* reaction AlH3(N(CH3)3)* → AlH2(N(CH3)3)* + H* on Al/Sc-terminated Al3Sc(111) precovered with 5.2 I per nm², lateral cell area: 1.16 nm²: harmonic transition-state theory on r2SCAN+rVV10//rev-vdW-DF2 (remark: the same calculation in rev-vdW-DF2 missed its lab check on clean surfaces' barriers; may be too fast, as any rise to the separated fragments isn't counted) log10 of the reaction probability per collision from the gas (300 °C, if the layer doesn't block it) 0.0
* cleavage of the Ge–Ge bond in Ge(GeH₃)(OH)₂-GeH₃ (Ge cluster model) by F⁻ in aqueous solution, with 6 extra explicit water molecules and 1 M etchant, via an associative route: LC-ωPBE-D3(BJ)/SMD//B3LYP-D4 (remark: this method missed its lab check; ωB97M-V's barriers for Ge and SiGe are far above those from measured etch rates) Gibbs energy barrier at 25 °C (largest rise from the reactants or any minimum reached first) 123.1 kJ/mol, log10 of the Eyring rate per bond in s⁻¹ (25 °C, 1 mol/L of etchant) -8.8
* gaseous SiF3(iPr-amd), name: (N,N'-diisopropylacetamidinato)trifluorosilane: ωB97M-V without VV10//ωB97X-D3(BJ) dipole moment 6.54 D
* β-Si3N4(0001) with 6.0 NH2 and 6.0 NH per nm², reaction N-H* + Si(OMe)4 → N-Si(OMe)3* + MeOH (first ligand exchange), 1.50 nm² cell: transition-state theory on HSE06-D3(BJ)//r2SCAN+rVV10 with a ωB97M-V cluster correction (remark: r2SCAN+rVV10 missed its lab check on barriers; a higher saddle may lie on the way) log10 of the rate constant of crossing the barrier in s⁻¹ (from the adsorbed state, 100 °C) -2.4, log10 of the rate constant of crossing the barrier in s⁻¹ (from the adsorbed state, 200 °C) 0.7, log10 of the rate constant of crossing the barrier in s⁻¹ (from the adsorbed state, 300 °C) 2.7, log10 of the rate constant of crossing the barrier in s⁻¹ (from the adsorbed state, 400 °C) 4.2
* alpha-quartz silicon(IV) oxide, tin on the silicon site neighboring sodium at an interstitial site (Sn_Si–Naᵢ), most stable geometry for each charge state: HSE06 (remark: depends on the cell's size; not checked against measurements) pressure coefficient of the transition level's height above the valence band (+1/0) 110 meV/GPa, pressure coefficient of the transition level's depth below the conduction band (+1/0) -5 meV/GPa
* O₂ as a molecular interstitial in an amorphous oxide with cation composition Ga:Zn = 1:1, mean over sites beside voids: DD-PBE0 (remark: a learned potential made the glass; not checked against measurements, and a related check on crystals missed) effective correlation energy U 0.06 eV
* a-GaZnO (Ga:Zn = 2:1), O atom (bonded to 2 Ga and 1 Zn; 2.58 Å from the defect) at an O vacancy (charge +2; the missing O was bonded to 2 Ga and 2 Zn; nearest metals Ga at 2.1 Å, Ga at 2.3 Å, Zn at 2.4 Å, Zn at 2.7 Å and Ga at 3.6 Å): LAK on r2SCAN geometries (remark: such values missed their lab check; a learned potential made the glass) quadrupole coupling C_Q of ¹⁷O 5.06 MHz
* a single Y adatom on Rh(110): transition-state theory on PBEsol (remark: the same calculation in r2SCAN+rVV10 missed its lab check on barriers; only a scale, as the barrier is under 3 kT) rate per path of hopping in the easiest direction (250 °C) 1.3e+11 s⁻¹, rate per path of hopping in the easiest direction (400 °C) 2.1e+11 s⁻¹
* hydroxylated monoclinic HfO₂(1̄11) slab carrying 2.3 bridging and 2.3 terminal OH groups per square nanometer, band of the Hf-O stretch of O bonded to Hf and Mo (mixed with the Mo-O stretch of O bonded to three Hf and Mo; the higher in wavenumber of 2 such; one mode per cell) at the reacting site after the step O-MoO2Cl* + H2O → O-MoO2(OH)* + HCl (earlier: MoO2Cl2 binds at O-H and loses Cl as HCl), A_cell = 1.3 nm²: PBEsol (remark: such values missed their lab check in r2SCAN+rVV10; the product may have lower forms) harmonic wavenumber 483 cm-1
* CH₂CH₂I adsorbed on Ru(0001) with a precoverage of 2.0 CH₂CHCHCH₂ nm⁻², lateral cell area: 1.02 nm²: rev-vdW-DF2 (remark: this method missed its lab check on clean surfaces; an adsorbed state may be short-lived) formation energy (against CH4(g), HI(g) and H2(g)) 0.79 eV
* O_i point defect near the interface of a-Al₂O₃ on a-InGaZnO₄, in a-InGaZnO₄ 1.5 Å from interface 2, nearest neighbours 1 Al + 1 O when q = 0, 1 Al + 2 In when q = -2: HSE06 (remark: one site in one model; a metastable level; includes a wider rearrangement of the stack; not converged with the cell's size; this method missed its lab check; includes rebonding) vertical level above valence band of amorphous InGaZnO4 (charge -1 to -2) 3.03 eV, relaxation energy after the vertical transition (charge -1 to -2) 1.81 eV, mass-weighted displacement ΔQ between the charge states (-1/-2) 6.1 amu^½ Å
* In on Hf's site near the interface of amorphous HfO2 on amorphous InGaZnO4, 1.5 Å into the amorphous HfO2 from interface 1, at a site bonded to 6 O, Fermi level at the VBM of amorphous InGaZnO4, against tetragonal In and hcp Hf: HISS (remark: one site in one model; includes a wider rearrangement of the stack; not converged with the cell's size; a hybrid's energy for a metal is a doubtful reference; not checked against measurements) formation energy (charge +1) 5.30 eV
* gaseous Mn(CF3)(CO)5, name: pentacarbonyl(trifluoromethyl)manganese: G0W0@ωB97X-D3(BJ)//ωB97X-D3(BJ) (remark: not checked against measurements) binding energy of occupied level 13 (counted from the highest, with levels of like energy grouped) 18.3 eV, binding energy of occupied level 14 (counted from the highest, with levels of like energy grouped) 18.8 eV, binding energy of occupied level 15 (counted from the highest, with levels of like energy grouped) 19.6 eV, binding energy of occupied level 16 (counted from the highest, with levels of like energy grouped) 20.7 eV, binding energy of occupied level 17 (counted from the highest, with levels of like energy grouped) 22.1 eV, binding energy of occupied level 18 (counted from the highest, with levels of like energy grouped) 35.6 eV
* perovskite SrTiO₃ with 6 Sr replaced by Ba and 6 Ti by Zr in a supercell of 8 formula units, one SQS cell, no residual stress, Cm, pseudocubic axes a ≤ b ≤ c, single domain, 0 K, strain held fixed: r2SCAN+rVV10 with PBEsol's Born charges and ε∞ (remark: this method missed its lab check; the cell is polar, so this may be a frozen ferroelectric's response; omits the quantum motion that keeps real SrTiO3 non-polar) lowest principal static permittivity 42.3, middle principal static permittivity 72.2, highest principal static permittivity 82.9
* a-GaZnO (Ga:Zn = 5:1), O atom (bonded to 3 Ga at 1.83 to 1.99 Å), non-defective cell, melt-quench realization 4: HSE06 on r2SCAN geometries (remark: such values missed their lab check; a learned potential made the glass) quadrupole coupling C_Q of ¹⁷O 5.74 MHz
* the gas-phase dissociation SeMe(OtBu)⁺ → Se(OtBu) + CH3⁺: ωB97M-V//ωB97X-D3(BJ) (remark: not checked against measurements) dissociation energy at 0 K 4.54 eV
* gaseous V(NMe2), name: (dimethylamido)vanadium: binary-encounter-Bethe (BEB) theory on G0W0 levels//ωB97X-D3(BJ) (remark: not checked against measurements) total electron-impact ionization cross section at 50 eV 13.8 Å², total electron-impact ionization cross section at 70 eV 14.4 Å², total electron-impact ionization cross section at 100 eV 13.9 Å², total electron-impact ionization cross section at 200 eV 11.1 Å², total electron-impact ionization cross section at 500 eV 6.59 Å², total electron-impact ionization cross section at 1000 eV 4.02 Å²
* non-crystalline In–Ga–Zn oxide with [In]:[Ga]:[Zn] = 2:1:1, In atom (neighbours O at 2.12, 2.14, 2.15, 2.26 and 2.29 Å; H at 1.87 Å; nearest metal Zn at 2.86 Å; 1.87 Å from the defect) at an O vacancy holding one H (charge -1; as H on metal; the missing O was bonded to 3 In and 1 Zn; nearest metals In at 1.8 Å, In at 2.1 Å, Zn at 2.2 Å, In at 2.3 Å and Ga at 3.2 Å): HSE06 ΔSCF on r2SCAN geometries (remark: not checked against measurements; a learned potential made the glass; it may ionize in a larger cell; metals trap two of the electrons, and in HSE06 such forms are almost never as stable as charge +1; without the cell's charged background, about 0.2 eV higher per unit of positive charge) core-level In 3d binding-energy shift (relative to its element's mean in the defect-free film) -0.61 eV
* aqueous conversion of [Mg(C2H5O7P2)(H2O)4]⁻ (octahedral, singlet, ligand bound by 2 phosphoryl O, protonated at alcohol O and phosphoryl O) to [Mg(C2H5O7P2)(H2O)3]⁻ (square pyramidal, singlet, ligand bound by 2 phosphoryl O, protonated at alcohol O and phosphoryl O), balanced by liquid water; ligand, in any protonation state: 1-hydroxyethane-1,1-diphosphonate: LC-ωPBE-D3(BJ)/SMD//B3LYP-D4 with no outer waters (remark: not checked against measurements) standard Gibbs energy change at 25 °C 14.6 kJ/mol
* clean Si(100)-p(2×2) buckled-dimer surface after addition of 8.5 H atoms per nm², recoil ejection of H from the surface, PKA: outermost H with 1 H–Si bond to the surface, E_PKA = 3.702 eV, direction: outward normal, cell: 1.18 nm², temperature: 0 K, one trajectory: r2SCAN molecular dynamics force pulling the H back (at 2.13 fs) 2.89 eV/Å, force pulling the H back (at 4.93 fs) 2.36 eV/Å, force pulling the H back (at 9.1 fs) 0.81 eV/Å, force pulling the H back (at 15.04 fs) 0.34 eV/Å
* bare RuAl(110), ordered monolayer of the phosphonic acid C10H6F17O3P (R-PO(OH)2 → RPO3H* + ½ H2, R = 1H,1H,2H,2H-perfluorodecyl), 2.28 molecules per nm², 2 per cell: rev-vdW-DF2 (remark: r2SCAN+rVV10's magnetism here may be an artefact) number of gauche bonds in the tails 1 per cell, mean number of bonds to the surface 2 per molecule, mean bond length from the molecule's O to the surface's Al 1.91 Å, bond length from the molecule's O to the surface's Ru 2.32 Å
* gas-phase dissociative electron attachment e⁻ + ScCl2(NMe2) → ScCl2⁻ + NMe2: CCSD(T)//ωB97X-D3(BJ) (remark: not checked against measurements; spin-contaminated) thermochemical threshold energy at 0 K 2.56 eV
* NiSi(010) surface step SiCl₃N(CH₃)₂(ad) → SiCl₂N(CH₃)₂(ad) + Cl(ad) (Ni/Si-terminated, cell edges b < a < c): rev-vdW-DF2 Si-Cl distance in the transition state (breaking bond) 2.09 Å, magnitude of the transition state's imaginary frequency (rigid slab) 53 cm-1, net Bader charge on the adsorbate in the transition state -0.30 e, zero-point correction to the forward barrier -0.01 eV
* AlInP₂ (No. 115), chromium at an interstitial site (Crᵢ): r2SCAN with HSE06 band edges (remark: a lower state may be missing; a charge may not be stable; such peaks were too low in GaN) emission peak if radiative (electron capture at charge +2) 1.81 eV